| crystal | symmetry | system | theory | remark | result |
|---|---|---|---|---|---|
| chlorine adatom on Si-terminated PtSi(011) (lattice axes b < a < c) bearing 10.1 preadsorbed Pt atoms per square nanometre | - | supercell area of 1.58 nm² | RPBE//rev-vdW-DF2 | the same calculation in rev-vdW-DF2 missed its lab check on clean surfaces; the surface itself rearranges; an adsorbed state may be short-lived | adsorption energy ΔE_ads (exothermic negative) -2.80 eV; ΔE_ads relative to the clean surface (positive = weaker adsorption) 0.68 eV |
| monoclinic ZrO2 | P21/c | Zn on Zr's site, net spin 2 μB at charge +2 and 1 μB at charge +1 | DD-r²SCAN | the same atoms are lower as another defect; one charge is never the lowest (negative U); from an extrapolated curve; such values missed their lab check | relaxation energy in charge state +2, from the equilibrium geometry of charge state +1 1.34 eV; Huang-Rhys parameter for charge state +2, from the relaxed geometry of charge state +1 42 |
| bare (101̄0)-oriented β-Si₃N₄ surface | - | C atom (bonded to 3 H and Si; C-Si 1.84 Å; one of 2 alike) of intact adsorbed SiMe3(NMe2), surface concentration Γ = 0.76 nm⁻² | HSE06 ΔSCF on r²SCAN+rVV10 geometries | not checked against measurements; a bond of the surface opens | E_B(C 1s) − E_B(C 1s of C bonded to 3 H and one Si in SiMe3(NMe2) gas) 0.28 eV |
| amorphous InGaO_x (In/Ga = 2/1) | - | Ga atom (bonded to 5 O; 3.08 Å from the defect) at an O vacancy (charge +2; the missing O was bonded to 3 Ga; nearest metals Ga at 2.2 Å, Ga at 2.5 Å, Ga at 2.6 Å, Ga at 2.8 Å and Ga at 3.1 Å) | r2SCAN | such values missed their lab check; a learned potential made the glass; the structure isn't a minimum in HSE06; the sign means little, as η is near 1 | ⁷¹Ga QCC (C_Q) -22.2 MHz; quadrupolar asymmetry parameter η_Q 0.90 |
| zincblende InP | - | Au_In, charge +1, spin 3/2, about Td symmetry, nucleus: In with 4 P at 2.55 to 2.59 Å, 4.14 Å from the atom with the most spin, mean of 12 alike | DD-PBE0 on HSE06 geometries | the ground state is unsure; the isotropic part lacks core polarization | isotropic part of the ¹¹⁵In hyperfine interaction -13.5 MHz; anisotropic ¹¹⁵In hyperfine interaction constant b (A∥ = a + 2b) 2.95 MHz |
| short-circuited CoSi₂/o-Hf₀.₅Zr₀.₅O₂/CoSi₂ heterostructure (polar Pca2_1 phase, Si-terminated electrodes, all layers (001)-oriented) | - | 8 cation planes thick, ordered alloy, fluorite-type CoSi2 strained to fit the film, abrupt single-domain model, polarization counted from cubic fluorite, with 1/2 N added for each outermost cation at its top interface, polarized toward the top interface | TASK on r²SCAN+rVV10 geometries | the same calculation in HSE06 missed its lab check; the electrode is strained by up to 5.1% | electron barrier Φ_e at the interface with negative bound polarization charge 1.79 eV; Schottky barrier for electrons Φ_Bn (P toward the contact) 1.30 eV; E_F − E_V at the interface that the polarisation points away from 3.54 eV; p-type Schottky barrier with polarisation pointing towards the interface 4.02 eV |
| cyclo[CCCH₂CH₂CH(O)CCH₂CH]* + * → cyclo[CCCH₂CH₂CH(O)CCHCH]* + H* over Ir(100) | - | - | r²SCAN+rVV10//rev-vdW-DF2 | not checked against measurements | ΔE of reaction with adsorbates at infinite separation -0.24 eV |
| alpha-Al₂O₃ | R3̄c, rhombohedral | Ge_Al–C_Al complex, charge +1, spin 1/2, about C3 symmetry, nucleus: O with 4 Al at 1.84 to 1.97 Å, 2.57 Å from the atom with the most spin, mean of 3 alike | HSE06 | - | smallest-magnitude principal value of the ¹⁷O hyperfine tensor -3.93 MHz; intermediate-magnitude principal value of the ¹⁷O hyperfine tensor -4.11 MHz; largest-magnitude principal value of the ¹⁷O hyperfine tensor -12.3 MHz; core-polarization contribution to the ¹⁷O isotropic hyperfine coupling constant 1.73 MHz |
| amorphous In₂O₃ | - | O atom (bonded to 3 In; 3.05 Å from the defect) at an O vacancy (charge +2; the missing O was bonded to 4 In; nearest metals In at 2.1 Å, In at 2.1 Å, In at 2.6 Å, In at 3.0 Å and In at 3.5 Å) | r2SCAN | not checked against measurements; a learned potential made the glass; without the cell's charged background, about 0.2 eV higher per unit of positive charge; with the core hole its sign may differ | O 1s binding energy shift in the initial-state approximation, relative to the O mean in the pristine film 0.04 eV; initial-state O 1s core-level shift (CLS) from the same atom's binding energy in the pristine structure 0.29 eV |
| TaN | P-62m | S trapped at a vacancy of Ta, the lowest of the inequivalent Ta sites, S next to 1 Ta and 3 N | RPBE on rescaled r²SCAN geometries | not checked against measurements; the small cell strains the interstitial, raising its energy; includes the vacancy's move to another kind of site | vacancy trapping energy of interstitial sulfur neglecting zero-point energy (positive when trapping is favorable) 1.83 eV; E_b(S–vacancy) for interstitial S (positive = bound, incl. r²SCAN ZPE) 1.87 eV |
| V_O+NH near the interface of amorphous HfO₂ on amorphous SiO₂ | - | 1.2 angstroms inside the HfO₂ (amorphous) from interface 1 | HISS | one site in one model; the passivant doesn't stay bonded at the defect; includes a wider rearrangement of the stack; an unsure charge correction; its depth differs with its charge; the same calculation in HSE06 missed its lab check | +6/+5 CTL referenced to the VBM of amorphous HfO₂ 2.00 eV; +5/0 CTL referenced to the VBM of amorphous HfO₂ 2.53 eV |
| the reaction Ru(CH2CHCH2)2(cod)* → Ru(CH2CHCH2)2* + cod* on Ru(0001) precovered with 7.5 O per nm² | - | 1.59 nm² cell, cod: 1,5-cyclooctadiene | harmonic transition-state theory on RPBE//rev-vdW-DF2 | may be too fast, as any rise to the separated fragments isn't counted | common logarithm of the reaction probability per surface collision from the gas phase at 300 °C, layer blocking not included -23.7 |